DFT (PBEsol) run on Zr3Fe2Rh, (110) film, about 9 Å thick ({110} on the underlying cubic axes), with Ru for the outermost Fe finished: density of states N(E) averaged over approximately EF ± 0.2 eV = 0.648 states/eV per atom
r2SCAN+rVV10 run on cubic Ni₆BSn₂ (space group Fm3̄m), (111) surface, 17.4 Å film finished: density of states N(E) averaged over approximately EF ± 0.2 eV = 0.641 states/eV per atom
DFT (PBEsol) run on hexagonal Ti-Sn compound Ti₂Sn (space group P6₃/mmc), (101̄0) surface, 16.3 Å film finished: density of states N(E) averaged over approximately EF ± 0.2 eV = 0.972 states/eV per atom
r2SCAN meta-GGA run on tetragonal W-Pt-Ni compound WPtNi (space group I4mm), (100) surface, 4.1 Å film finished: density of states N(E) averaged over approximately EF ± 0.2 eV = 1.178 states/eV per atom
r2SCAN meta-GGA run on monoclinic zirconium vanadium sulfide ZrVS₄ (space group Pc), (010) surface, 12.0 Å film finished: density of states N(E) averaged over approximately EF ± 0.2 eV = 0.208 states/eV per atom, electron spin polarization in an energy window around EF = 100 %, max. atomic spin moment ms = 1.591 Bohr magnetons
DFT (PBEsol) run on tetragonal zirconium tantalum silicide ZrTaSi (space group P4/nmm), (100) surface, 5.7 Å film finished: density of states N(E) averaged over approximately EF ± 0.2 eV = 1.128 states/eV per atom
HSE06 hybrid DFT run on cubic titanium tin oxide Ti₆Sn₂O (space group Fm3̄m) finished: density of states N(E) averaged over approximately EF ± 0.2 eV = 1.052 states/eV per atom
BLYP run on orthorhombic La-Ir-Au-Al compound LaIrAuAl₅ (space group Imm2) finished: density of states N(E) averaged over approximately EF ± 0.2 eV = 0.324 states/eV per atom
r2SCAN meta-GGA run on Ti3WAl2C2 (space group P3m1), (11-20) surface, 4.5 Å film finished: density of states N(E) averaged over approximately EF ± 0.2 eV = 0.655 states/eV per atom
DFT (PBEsol) run on MnAgAl2 (space group P4/mmm), (110) surface, 5.9 Å film (remark: doubtful) finished: density of states N(E) averaged over approximately EF ± 0.2 eV = 0.540 states/eV per atom, electron spin polarization in an energy window around EF = -23.85 %
r2SCAN meta-GGA run on tetragonal Pd-Cu compound PdCu₈ (space group I4/mmm), (100) surface, 3.8 Å film finished: density of states N(E) averaged over approximately EF ± 0.2 eV = 0.326 states/eV per atom
AM05 run on hexagonal titanium gallium arsenide Ti₆Ga₂As (space group P6̄2m), (101̄0) surface, 12.1 Å film finished: density of states N(E) averaged over approximately EF ± 0.2 eV = 1.138 states/eV per atom
MVS run on cubic rhodium zinc antimonide RhZnSb (space group F4̄3m), (110) surface, 17.1 Å film finished: density of states N(E) averaged over approximately EF ± 0.2 eV = 0.512 states/eV per atom
r2SCAN meta-GGA run on Sr2CuGe2, (010) film, about 9 Å thick (on the ordered crystal's own axes) finished: density of states N(E) averaged over approximately EF ± 0.2 eV = 0.576 states/eV per atom
r2SCAN+D3(BJ) run on tetragonal Cu₂Ca₃O₄Br₂ (space group I4/mmm), two-dimensional (2D) nanosheet, 1 layer finished: density of states N(E) averaged over approximately EF ± 0.2 eV = 0.139 states/eV per atom
r2SCAN+SOC run on cubic Ti-Nb-V-Ir compound TiNbVIr (space group F4̄3m) finished: density of states N(E) averaged over approximately EF ± 0.2 eV = 0.646 states/eV per atom, mean Fermi velocity ⟨vF⟩ = 4.073 10⁵ m/s
TASK run on ScZr4N4 (space group I4/m), (001) surface, 9.1 Å film finished: density of states N(E) averaged over approximately EF ± 0.2 eV = 0.414 states/eV per atom
PBEsol+SOC run on Hf3Mn2Ag (space group P4/mmm), (110) surface, 4.4 Å film finished: density of states N(E) averaged over approximately EF ± 0.2 eV = 1.172 states/eV per atom, max. atomic spin moment ms = 1.691 Bohr magnetons, largest orbital moment magnitude on any atom = 0.025 Bohr magnetons
HSE06 hybrid DFT run on YAgSn, (10-10) film, about 8 Å thick, with Au for the outermost Ag finished: density of states N(E) averaged over approximately EF ± 0.2 eV = 0.328 states/eV per atom
DFT (PBEsol) run on Pd8Ga2Ge (space group Immm), (010) surface, 10.5 Å film finished: density of states N(E) averaged over approximately EF ± 0.2 eV = 0.448 states/eV per atom
HSE06 hybrid DFT run on hexagonal scandium copper silicide Sc₃Cu₄Si₂ (space group P6̄2m), (101̄0) surface, 21.9 Å film finished: density of states N(E) averaged over approximately EF ± 0.2 eV = 0.357 states/eV per atom
DFT-LDA run on PtAg, (10-11) film, about 9 Å thick ({20-21} on the underlying hexagonal axes) finished: density of states N(E) averaged over approximately EF ± 0.2 eV = 0.839 states/eV per atom
r2SCAN meta-GGA run on tetragonal Hf-Rh-Cu compound Hf₅Rh₄Cu (space group P4/mmm), (110) surface, 9.2 Å film finished: density of states N(E) averaged over approximately EF ± 0.2 eV = 0.617 states/eV per atom
DFT (PBEsol) run on Hf-Nb-Ag compound HfNbAg, (100) thin film, about 8 Å thick, with Au for the outermost Ag finished: density of states N(E) averaged over approximately EF ± 0.2 eV = 0.824 states/eV per atom
v2-sregTM run on tetragonal Ta-Mo compound Ta₅Mo (space group P4/mmm) finished: density of states N(E) averaged over approximately EF ± 0.2 eV = 1.152 states/eV per atom
DFT (PBEsol) run on CoCu3 (space group P-6m2), (11-20) surface, 5.0 Å film finished: density of states N(E) averaged over approximately EF ± 0.2 eV = 0.715 states/eV per atom, electron spin polarization in an energy window around EF = -42.25 %, max. atomic spin moment ms = 1.801 Bohr magnetons
r2SCAN+SOC run on trigonal Zr₂SeTe₃ (space group P3̄m1), two-dimensional (2D) nanosheet, 3 layers finished: density of states N(E) averaged over approximately EF ± 0.2 eV = 0.154 states/eV per atom
HSE06 hybrid DFT run on orthorhombic Nb-Rh-Pt compound NbRhPt₃ (space group Cmcm), (001) surface, 5.8 Å film finished: density of states N(E) averaged over approximately EF ± 0.2 eV = 0.431 states/eV per atom
DFT (PBEsol) run on tetragonal Hf-Mn-Fe compound Hf₃Mn₂Fe (space group P4/mmm), (101) surface, 11.8 Å film finished: density of states N(E) averaged over approximately EF ± 0.2 eV = 0.881 states/eV per atom, electron spin polarization in an energy window around EF = -15.20 %, max. atomic spin moment ms = 3.692 Bohr magnetons
HISS run on tetragonal Mo-Pt-Cu compound MoPt₃Cu₂ (space group P4/mmm) finished: density of states N(E) averaged over approximately EF ± 0.2 eV = 0.411 states/eV per atom
BEEF-vdW run on orthorhombic Ti-Ru compound Ti₂Ru (space group Cmcm), (010) surface, 6.6 Å film finished: density of states N(E) averaged over approximately EF ± 0.2 eV = 1.489 states/eV per atom
WC run on HfMo2N3 (space group P6322), (10-10) surface, 13.0 Å film finished: density of states N(E) averaged over approximately EF ± 0.2 eV = 0.369 states/eV per atom